Computed values

Pb1 Sn1 Te2 (space group Pmma), biaxial ε∥ = +1%, (001) plane; WC; theoretical Eg 0.0 eV
W3MoO12 (space group I4mm), +2% uniaxial strain along [110]; PET-OMat-S (machine-learned potential); volume 14 Å^3/atom
cubic cesium tin tribromide; GGA-PBEsol; volume 39 Å^3/atom
ordered In₀.₅Ga₀.₅S (space group P-6m2), cell parameters taken from InGaSe₂; GW (G0W0 from PBE); theoretical Eg 1.3 eV
sodium lanthanum titanate (space group I-42m); GGA-PBEsol; theoretical Eg 2.1 eV
Hf1 Se3 Te1 Zr1, 2D sheet, isotropic in-plane strain of +0.5%; RPBE (remark: doubtful); workfunction 4.8 eV
Janus SnSSe (space group P3m1), under an applied pressure of 1.5 GPa; PBE0@PBE; theoretical minimum vertical band gap 2.533 eV
ordered Sn₀.₅Ge₀.₅Te (space group Cm), biaxial ε∥ = -1.5%, (100) plane; PET-OMAD-S (machine-learned potential); volume 28 Å^3/atom
ZrTi2N3 (space group P-3m1), P-3m1 order with 17% unlike pairs; vdW-DF-cx; electronic density of states near the Fermi level (within about 0.4 eV) 0.376 states/eV per atom; energy relative to the P-3m1 ordering with 33% unlike pairs 1.347 meV atom⁻¹
rock-salt ZrC (space group Fm-3m); r²SCAN; electronic density of states near the Fermi level (within about 0.2 eV) 0.134 states/eV per atom
Al1 Ba1 La1 O4 (space group I4mm); r2SCAN+rVV10; theoretical Eg 3.1 eV
zinc-blende aluminium phosphide, (110) in-plane biaxial strain of -3%, no out-of-plane cell relaxation; GW (G0W0 from PBE); theoretical Eg 2.0 eV; vs observed: unstrained AlP (zincblende, F-43m): band gap 2.41 eV (298 K, indirect)
Ta3CN2 (space group C2/m), -1% uniaxial strain along [100]; r²SCAN; cell length a 9.981 Å; b 4.383 Å; unit cell dimension c 6.318 Å; ρ_calc 14.87 g cm⁻³; average nearest-neighbour interatomic distance 2.174 Å; shortest center-to-vertex distance in the Ta coordination polyhedron 2.150 Å
Al1 In3 O9 Ti2 (space group P-3m1); GGA-PBE; ρ_calc 5.841 g cm⁻³; average nearest-neighbour interatomic distance 2.025 Å; cell length a 5.441 Å; unit cell dimension c 6.777 Å; mean distance between the indium site and the 12 closest atoms 2.745 Å
Mg4 Pb1 Se1 Te4 (space group R3m); r²SCAN; volume 34 Å^3/atom
c-boron nitride, +1.5% [111] uniaxial strain; DFT-LDA; strain energy Es 3.975 meV atom⁻¹; uniaxial tensile stress (negative in compression) 14.56 GPa
Ba1 Br1 K3 Se2 (space group P4/mmm); rev-vdW-DF2; conduction-band effective mass 0.30 mₑ
NbWSe4 (space group P-6m2); DFT-LDA; electronic density of states near the Fermi level (within about 0.2 eV) 0.471 states/eV per atom
AgCrSeTe (space group R3m), +3% biaxial strain in the (0001) plane, other dimensions held; DFT-LDA; total magnetic moment per atom 0.8 μB per atom
Cu2InAlO4 (space group C2/m), +1.5% shear strain between [001] and [010]; GGA-PBEsol; average nearest-neighbour interatomic distance 1.885 Å; shortest center-to-vertex distance in the Cu coordination polyhedron 1.837 Å; d_max from Cu to its first coordination shell 1.844 Å
O6 Pb1 Sn1 Zr2 (space group P4/mmm); LAK (remark: doubtful: it includes the strain energy of another functional's geometry); formation enthalpy -2.7 eV atom⁻¹
L10 iron platinum (space group P4/mmm), under an applied pressure of 10 GPa; GGA-PBE; (V − V0)/V0 -4.312 %
Ni3 Pt1 Si4 (space group R3), +0.8% [0001] uniaxial strain; DFT-LDA; volume 12 Å^3/atom
Cu1 Ru1 (space group Pm-3m); r²SCAN; electronic density of states near the Fermi level (within about 0.2 eV) 1.153 states/eV per atom; Fermi velocity averaged over the Fermi surface 4.061 10⁵ m/s